In-Ga-Zn oxide (amorphous, 1:2:1 metal atomic ratio), In atom (bonded to 5 O; to 4 O without the defect; 3.36 Å from the defect) at interstitial H (charge -1; as H on metal; nearest metals In at 1.8 Å, In at 2.6 Å, In at 3.2 Å, In at 3.4 Å and Ga at 3.4 Å) by DFT (r2SCAN) (remark: such values missed their lab check, which had only other elements; a learned potential made the glass; usually not the lowest form at this charge) => quadrupole coupling C_Q of ¹¹⁵In -328 MHz, field-gradient asymmetry η 0.79
InGaZnO4 (amorphous, low density, 5.53 g/cm³), In atom (bonded to 4 O; 2.92 Å from the defect) at an O vacancy (charge 0; the missing O was bonded to 3 In and 1 Zn; nearest metals In at 1.7 Å, Zn at 2.0 Å, In at 2.5 Å, In at 2.9 Å and In at 2.9 Å) by DFT (r2SCAN) (remark: such values missed their lab check, which had only other elements; a learned potential made the glass) => quadrupole coupling C_Q of ¹¹⁵In 175 MHz, field-gradient asymmetry η 0.15
a-In2O3, In atom (bonded to 5 O; 3.67 Å from the defect) at an O vacancy (charge +2; the missing O was bonded to 4 In; nearest metals In at 2.2 Å, In at 2.5 Å, In at 2.9 Å, In at 3.0 Å and In at 3.6 Å) by HSE06 on r²SCAN geometries (remark: such values missed their lab check, which had only other elements; a learned potential made the glass) => quadrupole coupling C_Q of ¹¹⁵In -147 MHz
amorphous In-Ga-Zn oxide (In:Ga:Zn = 5:1:3), In atom (bonded to 6 O; 3.19 Å from the defect) at interstitial H (charge +1; as a hydroxyl; nearest metals In at 2.3 Å, In at 2.5 Å, In at 2.6 Å, Ga at 2.6 Å and In at 3.2 Å) by DFT (r2SCAN) (remark: such values missed their lab check, which had only other elements; a learned potential made the glass) => quadrupole coupling C_Q of ¹¹⁵In -200 MHz, field-gradient asymmetry η 0.74
In-Ga-Zn oxide (amorphous, 3:1:1 metal atomic ratio), In atom (bonded to 6 O at 2.12 to 2.35 Å), pristine structure from quench run 1 by DFT (r2SCAN) (remark: such values missed their lab check, which had only other elements; a learned potential made the glass) => quadrupole coupling C_Q of ¹¹⁵In -118 MHz, field-gradient asymmetry η 0.76
In-Ga-Zn oxide (amorphous, 2:1:1 metal atomic ratio), In atom (bonded to 6 O at 2.12 to 2.48 Å), pristine structure from quench run 3 by DFT (r2SCAN) (remark: such values missed their lab check, which had only other elements; a learned potential made the glass) => quadrupole coupling C_Q of ¹¹⁵In 155 MHz, field-gradient asymmetry η 0.84
In-Ga-Zn oxide (amorphous, 1:1:2 metal atomic ratio), In atom (bonded to 6 O at 2.09 to 2.34 Å), pristine structure from quench run 1 by HSE06 on r²SCAN geometries (remark: such values missed their lab check, which had only other elements; a learned potential made the glass) => quadrupole coupling C_Q of ¹¹⁵In -154 MHz
In-Ga-Zn oxide (amorphous, 3:1:2 metal atomic ratio), In atom (bonded to 5 O; 2.83 Å from the defect) at interstitial H (charge -1; as H on metal; nearest metals Zn at 1.7 Å, In at 1.9 Å, In at 2.8 Å, Zn at 3.0 Å and Zn at 3.2 Å) by HSE06 on r²SCAN geometries (remark: such values missed their lab check, which had only other elements; a learned potential made the glass; usually not the lowest form at this charge; includes a lasting rearrangement of the glass; the sign means little, as η is near 1) => quadrupole coupling C_Q of ¹¹⁵In 132 MHz
amorphous In-Zn-O with In:Zn = 1:2, In atom (bonded to 6 O; 2.62 Å from the defect) at interstitial H (charge -1; as H on metal; nearest metals Zn at 1.5 Å, In at 2.2 Å, Zn at 2.5 Å, In at 2.6 Å and Zn at 2.8 Å) by HSE06 on r²SCAN geometries (remark: such values missed their lab check, which had only other elements; a learned potential made the glass; usually not the lowest form at this charge; includes a lasting rearrangement of the glass) => quadrupole coupling C_Q of ¹¹⁵In -314 MHz
amorphous In-Ga-Zn oxide (In:Ga:Zn = 1:3:2), In atom (bonded to 5 O; 2.69 Å from the defect) at an O vacancy (charge 0; the missing O was bonded to 1 In and 2 Ga; nearest metals Ga at 1.5 Å, Ga at 1.6 Å, In at 2.7 Å, Zn at 3.3 Å and In at 3.5 Å) by LAK on r²SCAN geometries (remark: such values missed their lab check, which had only other elements; a learned potential made the glass) => quadrupole coupling C_Q of ¹¹⁵In 428 MHz
amorphous In-Ga-O with In:Ga = 3:1, In atom (bonded to 5 O; 3.57 Å from the defect) at an O vacancy holding one H (charge +1; as H on metal; the missing O was bonded to 3 In; nearest metals In at 2.0 Å, In at 2.1 Å, In at 2.2 Å, In at 3.7 Å and In at 3.7 Å) by HSE06 on r²SCAN geometries (remark: such values missed their lab check, which had only other elements; a learned potential made the glass) => quadrupole coupling C_Q of ¹¹⁵In -282 MHz
In-Ga-Zn oxide (amorphous, 3:2:1 metal atomic ratio), In atom (bonded to 6 O at 2.13 to 2.38 Å), pristine structure from quench run 2 by DFT (r2SCAN) (remark: such values missed their lab check, which had only other elements; a learned potential made the glass) => quadrupole coupling C_Q of ¹¹⁵In 158 MHz, field-gradient asymmetry η 0.65
amorphous In-Ga-O with In:Ga = 1:5, In atom (bonded to 5 O; 3.74 Å from the defect) at interstitial H (charge +1; as a hydroxyl; nearest metals Ga at 2.5 Å, Ga at 2.5 Å, Ga at 2.7 Å, Ga at 2.8 Å and Ga at 3.1 Å) by DFT (r2SCAN) (remark: such values missed their lab check, which had only other elements; a learned potential made the glass) => quadrupole coupling C_Q of ¹¹⁵In -323 MHz, field-gradient asymmetry η 0.86
In-Ga-Zn oxide (amorphous, 2:2:1 metal atomic ratio), In atom (bonded to 5 O; 3.83 Å from the defect) at interstitial H (charge -1; as H on metal; nearest metals In at 1.8 Å, In at 1.9 Å, Ga at 2.7 Å, Ga at 3.2 Å and In at 3.4 Å) by HSE06 on r²SCAN geometries (remark: such values missed their lab check, which had only other elements; a learned potential made the glass; usually not the lowest form at this charge) => quadrupole coupling C_Q of ¹¹⁵In 156 MHz
amorphous In-Ga-Zn oxide (In:Ga:Zn = 10:1:1), In atom (bonded to 6 O at 2.04 to 2.40 Å), defect-free, quenched sample 4 by HSE06 on r²SCAN geometries (remark: such values missed their lab check, which had only other elements; a learned potential made the glass; the sign means little, as η is near 1) => quadrupole coupling C_Q of ¹¹⁵In -180 MHz
In-Ga-Zn oxide (amorphous, 2:1:2 metal atomic ratio), In atom (neighbours O at 2.10, 2.12, 2.13, 2.14 and 2.18 Å; nearest metal Zn at 2.97 Å; 2.17 Å from the defect) at an O vacancy (charge +2; the missing O was bonded to 3 In; nearest metals In at 2.2 Å, In at 2.9 Å, In at 3.0 Å, Zn at 3.1 Å and Ga at 3.6 Å) by HSE06 on r²SCAN geometries (remark: such values missed their lab check, which had only other elements; a learned potential made the glass) => quadrupole coupling C_Q of ¹¹⁵In 235 MHz, field-gradient asymmetry η 0.23
In-Ga-Zn oxide (amorphous, 4:1:1 metal atomic ratio), In atom (bonded to 6 O at 2.12 to 2.33 Å), pristine structure from quench run 3 by r²SCAN with semicore states (remark: such values missed their lab check, which had only other elements; a learned potential made the glass) => quadrupole coupling C_Q of ¹¹⁵In 137 MHz